Calculated properties

Ni3PtAl4 (Im-3m) | EAM (force field) | alloy formation enthalpy from the Pm-3m parent compounds NiAl and PtAl: 10.39 meV per atom